Calculated properties

crystal  symmetry  functional  result
Pt5RhV2  #38  r2SCAN  product of resistivity and electron mean free path along the least favourable axis 14.2 ×10⁻¹⁶ Ω m²; degree of transport spin polarisation 49 %
ordered Sc7Zr0.5Ti0.5  #38  r2SCAN  product of resistivity and electron mean free path along the least favourable axis 35.0 ×10⁻¹⁶ Ω m²; degree of transport spin polarisation 30 %
Sc5Pd3  P63/mcm  r2SCAN  product of resistivity and electron mean free path along the least favourable axis 22.9 ×10⁻¹⁶ Ω m²
Cu2LaRh  #59  r2SCAN  product of resistivity and electron mean free path along the least favourable axis 16.5 ×10⁻¹⁶ Ω m²
Mo2Si3Ta2W  #72  r2SCAN  product of resistivity and electron mean free path along the least favourable axis 29.8 ×10⁻¹⁶ Ω m²
Ti4Ru5Ge  P4/mmm  r2SCAN  product of resistivity and electron mean free path along the least favourable axis 301 ×10⁻¹⁶ Ω m²
Cu2NiPd  #59  r2SCAN  product of resistivity and electron mean free path along the least favourable axis 14.9 ×10⁻¹⁶ Ω m²
Cu5InLa12  #71  r2SCAN  product of resistivity and electron mean free path along the least favourable axis 33.2 ×10⁻¹⁶ Ω m²; degree of transport spin polarisation -2 %
Mg5Y  #189  r2SCAN  product of resistivity and electron mean free path along the least favourable axis 19.5 ×10⁻¹⁶ Ω m²
C2GeSiTi4  #187  r2SCAN  product of resistivity and electron mean free path along the least favourable axis 20.8 ×10⁻¹⁶ Ω m²
Cr6CN3  R3  r2SCAN  product of resistivity and electron mean free path along the least favourable axis 32.3 ×10⁻¹⁶ Ω m²
InPd8Te2  #12  r2SCAN  product of resistivity and electron mean free path along the least favourable axis 33.3 ×10⁻¹⁶ Ω m²